## NbHfSe4 (C2/m)
r²SCAN+rVV10 results
bulk modulus B: 39 GPa

## Sc5Ni2Bi (I4/mcm)
r2SCAN results
bulk modulus B: 56 GPa

## FeNi3P2 (Ibam)
r2SCAN results
bulk modulus B: 204 GPa

## Sc4RhZn2Ga (R-3m)
r2SCAN results
bulk modulus B: 97 GPa